Computed values

[r²SCAN+rVV10] polar orthorhombic (Pca21) Hf0.5Zr0.5O2 with Ce on 6.25% of the cation sites, (001) film at +1% biaxial strain, one quasi-random Hf15Zr15Ce2O64 cell (remark: not checked against measurements): average clamped static dielectric constant = 25.2, κ along the surface normal of the film (static, fixed strain) = 26.3, mean optical dielectric constant = 5.03, εaa(0) at fixed strain, a being the long axis = 21.7, κ along b (static, fixed strain) = 27.6, ε33^S (static, polar axis c) = 26.3
[GGA-PBEsol] monoclinic (P21/c) HfO2 with Ti on 6.25% of the cation sites, clamped to the polar phase's (111) plane at +3% biaxial strain, in its own lowest orientation, one quasi-random Hf30Ti2O64 cell (remark: not checked against measurements): average clamped static dielectric constant = 21.0, static permittivity normal to the film at fixed strain, with its long axis at about 55° to the film's normal, its twofold axis at about 55° to the film's normal and the normal within its obtuse angle = 21.3, mean optical dielectric constant = 5.23, lowest principal low-frequency permittivity at constant strain, electronic plus ionic = 16.3, intermediate principal value of the clamped static dielectric tensor = 22.3, largest principal low-frequency dielectric constant, clamped (fixed strain) = 24.5
[GGA-PBEsol] rutile TiO2 with 1 Ba for Ti and 2 F for O in 16 formula units, lowest arrangement found, stress-free, space group P1, the ideal rutile cell's axes a ≤ b, single domain at 0 K and fixed strain (remark: the same calculation in r2SCAN+rVV10 missed its lab check; the rutile cell is partly reconstructed; the rutile cell can't hold a distortion that may lower it; the cell is polar, so this may be a frozen ferroelectric's response; undoped rutile TiO2 comes out much too soft): avg. static dielectric constant κ = 112, a-axis static dielectric constant = 82.9, static permittivity εb = 67.3, zero-frequency relative permittivity for E ∥ c = 186
[GGA-PBEsol] perovskite CaTiO3 supercell of 8 formula units with 1 Ti replaced by Ga and another 1 by Nb, lowest-energy config. found, stress = 0, SG P1, pseudocubic a ≤ b ≤ c, single domain, 0 K, const. strain (remark: the same calculation in r2SCAN+rVV10 missed its lab check; functionals disagree on how polar it is; the cell is polar, so this may be a frozen ferroelectric's response; r2SCAN+rVV10 overestimates undoped CaTiO3's permittivity): avg. static dielectric constant κ = 180, a-axis static dielectric constant = 114, static permittivity εb = 318, zero-frequency relative permittivity for E ∥ c = 107
[r²SCAN+rVV10] polar o-Hf0.5Zr0.5O2 with 6.25% of the cations replaced by Dy and 1.56% of the O sites left vacant as compensation, 0 GPa, Hf15Zr15Dy2O63 quasirandom supercell, single configuration: average clamped static dielectric constant = 22.9, εaa(0) at fixed strain, a being the long axis = 19.9, κ along b (static, fixed strain) = 24.1, ε33^S (static, polar axis c) = 24.7
[r²SCAN] Ca-doped tetragonal (P42/nmc) HfO2 with Ca on 3.12% of cation sites and compensating vacancies on 1.56% of O sites, Hf31CaO63 SQS supercell, one configuration, matched to the polar phase's (111) plane at +1% biaxial strain, own lowest-energy orientation (remark: the same calculation in r2SCAN+rVV10 missed its lab check; the tetragonal cell is distorted, and is tetragonal only on average): average clamped static dielectric constant = 27.6, clamped out-of-plane static dielectric constant, with the fourfold axis tilted about 55° from the normal = 26.3, lowest principal low-frequency permittivity at constant strain, electronic plus ionic = 20.6, intermediate principal value of the clamped static dielectric tensor = 29.3, largest principal low-frequency dielectric constant, clamped (fixed strain) = 32.9
[GGA-PBEsol] anatase cell of 8 TiO2 units with 1 of its titanium atoms replaced by tin, (001) thin film, 0% in-plane biaxial strain, P-42m, ideal anatase setting with a ≤ b, single domain, clamped cell, 0 K (remark: the same calculation in r2SCAN+rVV10 missed its lab check): avg. static dielectric constant κ = 49.2, static out-of-plane permittivity = 24.9, a-axis static dielectric constant = 61.4, static permittivity εb = 61.4, zero-frequency relative permittivity for E ∥ c = 24.9
[DFT-LDA] (111) SrO/BaO superlattice in the rock-salt structure, alternating 1 and 1 cation layers, zero-stress cell, space group R-3m, pseudocubic axes a ≤ b ≤ c, single domain, 0 K, constant strain (remark: not checked against measurements): avg. static dielectric constant κ = 33.7, out-of-plane εs = 32.5, a-axis static dielectric constant = 33.7, static permittivity εb = 33.7, zero-frequency relative permittivity for E ∥ c = 33.7
[r²SCAN+rVV10] Mg-doped tetragonal (P42/nmc) ZrO2 with Mg on 3.12% of cation sites and compensating vacancies on 1.56% of O sites, Zr31MgO63 SQS supercell, one configuration, matched to the polar phase's (001) plane at -3% biaxial strain, own lowest-energy orientation (remark: this method missed its lab check): average clamped static dielectric constant = 37.4, out-of-plane static k value at fixed strain (4-fold axis perpendicular to the film plane) = 18.6, lowest principal low-frequency permittivity at constant strain, electronic plus ionic = 18.6, intermediate principal value of the clamped static dielectric tensor = 42.8, largest principal low-frequency dielectric constant, clamped (fixed strain) = 50.9
[r²SCAN] polar o-ZrO2 with 12.5% of the cations replaced by Y and 3.12% of the O sites left vacant as compensation, 0 GPa, Zr28Y4O62 quasirandom supercell, single configuration (remark: a more distorted form of the stress-free polar phase is lower): average clamped static dielectric constant = 26.1, mean optical dielectric constant = 4.83, εaa(0) at fixed strain, a being the long axis = 21.1, κ along b (static, fixed strain) = 26.1, ε33^S (static, polar axis c) = 31.1
[r²SCAN+rVV10] nitrogen-doped t-HfO2 (P42/nmc), anion-site dopant fraction 3.12%, compensating oxygen-vacancy fraction 1.56% of O sites, epitaxially constrained to the polar phase's -2% biaxially strained (111) plane, in its own most stable orientation, Hf32O61N2 cell (remark: this method missed its lab check; the tetragonal cell is distorted, and is tetragonal only on average): average clamped static dielectric constant = 31.8, clamped out-of-plane static dielectric constant, with the fourfold axis tilted about 55° from the normal = 33.1, lowest principal low-frequency permittivity at constant strain, electronic plus ionic = 20.0, intermediate principal value of the clamped static dielectric tensor = 34.5, largest principal low-frequency dielectric constant, clamped (fixed strain) = 40.9
[DFT-LDA] monoclinic (P21/c) Hf0.5Zr0.5O2 with Y on 3.12% of the cation sites, Ga on 3.12% of the cation sites and compensating vacancies on 1.56% of the O sites, stress-free, one quasi-random Hf15Zr15YGaO63 cell: average clamped static dielectric constant = 18.5, lowest principal low-frequency permittivity at constant strain, electronic plus ionic = 15.7, intermediate principal value of the clamped static dielectric tensor = 19.3, largest principal low-frequency dielectric constant, clamped (fixed strain) = 20.5
[r²SCAN+rVV10] ZrO2 in the polar orthorhombic phase (space group Pca2_1, No. 29) with uncompensated V_O on 1.56% of O sites, (111)-oriented film, -2% biaxial strain, Zr32O63 supercell (remark: not checked against measurements): average clamped static dielectric constant = 23.9, κ along the surface normal of the film (static, fixed strain) = 25.1, mean optical dielectric constant = 5.28, εaa(0) at fixed strain, a being the long axis = 20.5, κ along b (static, fixed strain) = 24.9, ε33^S (static, polar axis c) = 26.2
[GGA-PBEsol] polar orthorhombic (Pca21) Hf0.5Zr0.5O2 with Gd on 3.12% of the cation sites and F on 1.56% of the anion sites, stress-free, one quasi-random Zr16Hf15GdO63F cell: average clamped static dielectric constant = 24.2, εaa(0) at fixed strain, a being the long axis = 21.2, κ along b (static, fixed strain) = 26.5, ε33^S (static, polar axis c) = 24.9
[DFT-LDA] tetragonal (P42/nmc) Hf0.5Zr0.5O2 with Si on 6.25% of the cation sites, stress-free, one quasi-random Hf15Zr15Si2O64 cell (remark: the same calculation in r2SCAN+rVV10 missed its lab check; the tetragonal cell is distorted, and is tetragonal only on average; the cell is held, and may deform if free; functionals disagree widely): average clamped static dielectric constant = 58.8, lowest principal low-frequency permittivity at constant strain, electronic plus ionic = 20.8, intermediate principal value of the clamped static dielectric tensor = 42.2, largest principal low-frequency dielectric constant, clamped (fixed strain) = 113.5
[DFT-LDA] silicon-doped monoclinic ZrO2, S.G. P21/c, 6.25% cation-site doping, 3.12% of O sites vacant and uncompensated, 0 GPa, Zr30Si2O62 quasirandom supercell, single configuration (remark: not checked against measurements): average clamped static dielectric constant = 19.8, mean optical dielectric constant = 5.70, lowest principal low-frequency permittivity at constant strain, electronic plus ionic = 16.5, intermediate principal value of the clamped static dielectric tensor = 19.4, largest principal low-frequency dielectric constant, clamped (fixed strain) = 23.6